DFT results

HgCd3SeTe3 [Cm] was studied in SCAN (remark: doubtful: it includes the strain energy of another functional's geometry), where its alloy formation enthalpy from the Cm parent compounds Cd4SeTe3 and Hg4SeTe3 equals 3.048 meV/atom.